Calculated properties

Cd2CsH3O10S2 in C2/m | SevenNet-0 (machine-learned potential) (remark: doubtful: it relaxed to a cell whose proportions differ from the given one's by over 8%) | V/N 14.8 Å³ per atom
Co4Rh5Zn in P4/mmm, +2% uniaxial strain along [100], other dimensions held | DFT (PBEsol) | density of electronic states g(E) within roughly 0.2 eV on either side of the Fermi level 1.521 states/eV per atom | spin polarization around the Fermi energy -2.18 % | max. atomic spin moment ms 1.652 μB | uniaxial stress (+ tensile, − compressive) 6.587 GPa
alpha-KrF2 in I4/mmm | rev-vdW-DF2 | V/N 18.5 Å³ per atom
Ti2PtNiGe2 in R3m | DFT (r2SCAN) | V/N 16.2 Å³ per atom
Sr2Bi2O7 in C2/m | B1WC | calculated minimum direct energy gap 2.569 eV
GaNaO2 in R-3m | DD-r2SCANH | calculated minimum direct energy gap 3.833 eV
H5NCl2 in Imm2, +1.8% shear strain between [010] and [001] | r2SCAN+rVV10 | calculated minimum direct energy gap 5.982 eV
NbMoIr6 in P-6m2, +1.6% uniaxial strain along [1-100] | PET-MAD-S 1.6 (machine-learned potential) | strain-induced change in total energy 4.888 meV atom⁻¹ | uniaxial stress (+ tensile, − compressive) 6.791 GPa
TlVF6 in R-3, on the lattice of TlCrF6 | SevenNet-0 (machine-learned potential) | stiffness matrix element C11 21.68 GPa | stiffness matrix element C12 9.17 GPa | stiffness matrix element C13 12.50 GPa | stiffness matrix element C33 29.63 GPa | stiffness matrix element C44 11.55 GPa
O6PdY2Zn in R-3 | hybrid DFT (HSE06) | calculated bandgap 3.37 eV
Cu3Ni2Pd2Re in P4mm | DFT (PBEsol) | ρ 11.90 g/cc | mean distance to the closest neighbouring atom 2.504 Å | cell length a 3.780 Å | cell parameter along the c axis 6.909 Å | mean distance d_avg of the 12 nearest atoms from the Re site 2.602 Å
NbCo6Al5 in Cmmm | hybrid DFT (HSE06) | calculated bandgap 0.00 eV